First-principles data

We ran optB88-vdW//rev-vdW-DF2 on the reaction RuCp2* → Ru(cyclo[CCHCHCHCH])(Cp)* + H* on Ru(0001) precovered with 10.1 O per nm² (cell cross-section 1.59 nm^2) (remark: the same calculation in rev-vdW-DF2 missed its lab check on clean surfaces' barriers; the barrier may be too low, as DFT didn't follow the whole path; any barrier to entering the layer is left out) and found that its E_TS relative to the gas-phase reactant is -0.84 eV. We ran optB88-vdW//rev-vdW-DF2 on the surface reaction MoF6_ads → MoF5_ads + F_ads on Mo(110) with 5.3 × 10¹⁴ cm⁻² of preadsorbed H (cell cross-section 1.12 nm^2) (remark: the same calculation in rev-vdW-DF2 missed its lab check on clean surfaces' barriers; any barrier to entering the layer is left out; DFT didn't follow the whole path; the saddle is mainly another motion than the bond's breaking; further bonds break past the saddle) and found that its E_TS relative to the gas-phase reactant is -2.39 eV. When the reaction tmeda* → CH3N(CH3)CH2CHN(CH3)CH3* + H* on Al/Ni-terminated NiAl(110) (tmeda: tetramethylethylenediamine) is calculated with RPBE//rev-vdW-DF2, the E_TS relative to the gas-phase reactant is 1.48 eV. When the bond-breaking step RhCl(PF3)2* → Rh(PF3)2* + chlorine adatom on rhodium (111) with a preadsorbed NH density of 3.8 nm⁻² (cell cross-section 1.57 nm^2) is calculated with optB88-vdW//rev-vdW-DF2 (remark: the same calculation in rev-vdW-DF2 missed its lab check on clean surfaces' barriers), the E_TS relative to the gas-phase reactant is -3.02 eV and the ΔΔE_TS (covered − clean, each vs. gas phase) is 0.31 eV. We ran RPBE//rev-vdW-DF2 on the cleavage of adsorbed SiCl3OCH(CH3)2 into adsorbed SiCl2OCH(CH3)2 and one Cl adatom on the Si-terminated (021) face of TiSi2 in the C49 structure (lattice constants ordered a < c < b) (remark: the saddle is mainly another motion than the bond's breaking) and found that its E_TS relative to the gas-phase reactant is 1.37 eV. We ran r2SCAN+rVV10//rev-vdW-DF2 on the reaction Ir(EtCp)(cod)* → Ir(cyclo[C(CHCH3)CHCHCHCH])(cod)* + H* on Ir(111) precovered with 7.4 O per nm² (1.61 nm² cell, cod: 1,5-cyclooctadiene) (remark: the same calculation in rev-vdW-DF2 missed its lab check on clean surfaces' barriers) and found that its E_TS relative to the gas-phase reactant is -0.33 eV.